| Compound | Symmetry | System | Functional | Remark | Result | observed |
|---|---|---|---|---|---|---|
| bcc tantalum | - | [110], [001] shear strain component = +1.12% | PBE | - | D(E) averaged from about 0.2 eV below to about 0.2 eV above EF 1.351 states/eV per atom; ⟨vF⟩ 5.857 10⁵ m/s; strain energy per atom 0.509 meV/atom; shear stress τ 0.847 GPa | - |
| cubic Laves phase ZrZn2 | - | [001] axis strained uniaxially by -2% | optB88-vdW | - | D(E) averaged from about 0.2 eV below to about 0.2 eV above EF 1.227 states/eV per atom; strain energy per atom 3.511 meV/atom; applied uniaxial stress (σ > 0 for tension) -3.496 GPa | - |
| NbMoS3Se | P3m1 | pressurized to 1.5 GPa | r2SCAN | - | D(E) averaged from about 0.2 eV below to about 0.2 eV above EF 0.437 states/eV per atom | - |
| iron (Fe) | Im-3m | - | PBE | - | D(E) averaged from about 0.2 eV below to about 0.2 eV above EF 0.912 states/eV per atom; ⟨vF⟩ 4.393 10⁵ m/s; spin polarisation in the vicinity of the Fermi level 41.12 %; maximum spin magnetic moment on a single atom 2.080 Bohr magnetons | ordered moment 2.18 μB (for Fe, spin moment, 3d plus 4s, neutron diffraction) |
| MnP-type nickel monosilicide | - | +2.4% equibiaxial strain in (100) | WC | - | D(E) averaged from about 0.2 eV below to about 0.2 eV above EF 0.310 states/eV per atom | - |
| CoGe | Pm-3m | - | rev-vdW-DF2 | - | D(E) averaged from about 0.2 eV below to about 0.2 eV above EF 0.749 states/eV per atom; spin polarisation in the vicinity of the Fermi level -44.53 %; maximum spin magnetic moment on a single atom 0.765 Bohr magnetons; structural energy difference relative to the P213 form 186.4 meV/atom | - |
| NbSi2 | Cmcm | - | r2SCAN | - | D(E) averaged from about 0.2 eV below to about 0.2 eV above EF 0.379 states/eV per atom | - |
| Fe2STe | - | sheet | PBEsol | - | D(E) averaged from about 0.2 eV below to about 0.2 eV above EF 0.712 states/eV per atom | - |
| lanthanum hexaboride (LaB6) | Pm-3m | pressurized to 7.5 GPa | r²SCAN+D3(BJ) | - | D(E) averaged from about 0.2 eV below to about 0.2 eV above EF 0.114 states/eV per atom | - |
| rocksalt tantalum carbide | - | - | PBE | - | D(E) averaged from about 0.2 eV below to about 0.2 eV above EF 0.309 states/eV per atom; ⟨vF⟩ 9.855 10⁵ m/s | - |
| MnFePt6 | P4/mmm | - | WC | - | D(E) averaged from about 0.2 eV below to about 0.2 eV above EF 0.827 states/eV per atom; spin polarisation in the vicinity of the Fermi level 4.41 %; maximum spin magnetic moment on a single atom 3.737 Bohr magnetons | - |
| Mn2FeNi | P4/mmm | -2.25% biaxial strain in the (100) plane | PBEsol | - | D(E) averaged from about 0.2 eV below to about 0.2 eV above EF 1.048 states/eV per atom; ⟨vF⟩ 2.271 10⁵ m/s; spin polarisation in the vicinity of the Fermi level 26.24 %; maximum spin magnetic moment on a single atom 2.711 Bohr magnetons; strain energy per atom 5.789 meV/atom; mean in-plane stress σ∥ (positive = tensile) -3.523 GPa | - |
| rutile niobium dioxide | - | pressurized to 6 GPa | PBEsol | - | D(E) averaged from about 0.2 eV below to about 0.2 eV above EF 0.480 states/eV per atom; relative enthalpy ΔH (vs. fluorite phase) -124.0 meV/atom | - |
| MnCoTe2S2 | Pm | +3.6% equibiaxial strain in (001) | AM05 | - | D(E) averaged from about 0.2 eV below to about 0.2 eV above EF 0.699 states/eV per atom; spin polarisation in the vicinity of the Fermi level 11.02 %; maximum spin magnetic moment on a single atom 2.836 Bohr magnetons | - |
| hcp cadmium | - | - | r2SCAN | - | D(E) averaged from about 0.2 eV below to about 0.2 eV above EF 0.205 states/eV per atom | - |
| NaCl-type cerium antimonide | - | +2% biaxial (001) strain at constant perpendicular cell length | PBEsol | doubtful | D(E) averaged from about 0.2 eV below to about 0.2 eV above EF 3.422 states/eV per atom; spin polarisation in the vicinity of the Fermi level 89.11 % | - |
| GePbCSn | P3m1 | - | LDA | - | D(E) averaged from about 0.2 eV below to about 0.2 eV above EF 0.360 states/eV per atom | - |
| Cd4S3Te | R-3m | - | LDA | - | D(E) averaged from about 0.2 eV below to about 0.2 eV above EF 0.167 states/eV per atom | - |
| Pt3Ni3As2 | P-4m2 | - | vdW-DF-C09 | - | D(E) averaged from about 0.2 eV below to about 0.2 eV above EF 1.155 states/eV per atom | - |
| Y2MnFeO6 | P-6m2 | at 16 GPa | PBE | not the ground state | D(E) averaged from about 0.2 eV below to about 0.2 eV above EF 0.366 states/eV per atom; spin polarisation in the vicinity of the Fermi level -27.87 %; maximum spin magnetic moment on a single atom 3.009 Bohr magnetons | - |
| Ag2MnSn | Fm-3m | on the lattice of Ni2MnSn | WC | - | D(E) averaged from about 0.2 eV below to about 0.2 eV above EF 0.389 states/eV per atom; ⟨vF⟩ 6.334 10⁵ m/s; spin polarisation in the vicinity of the Fermi level -36.02 %; maximum spin magnetic moment on a single atom 3.529 Bohr magnetons | - |
| ordered Sn0.5Ge0.5P | I-42d | - | PBEsol | - | D(E) averaged from about 0.2 eV below to about 0.2 eV above EF 0.286 states/eV per atom | - |
| WMoP2Br2 | P-6m2 | pressurized to 0.5 GPa | vdW-DF-cx | - | D(E) averaged from about 0.2 eV below to about 0.2 eV above EF 0.933 states/eV per atom | - |
| IrCu2NiAl4 | Pmm2 | - | PBE | - | D(E) averaged from about 0.2 eV below to about 0.2 eV above EF 0.328 states/eV per atom | - |